DFT results

With GGA-PBE, we obtain for SrZn₄Cu (#65) (remark: doubtful: it includes the strain energy of another functional's geometry) an energy of mixing from SrCu5 and SrZn5 in the P6/mmm structure of -5.589 meV/atom.